Calculations on CsCl-type FeCo(110) (9.9 Å thick film) with LDA yield a net magnetization of 2.2 μB per atom.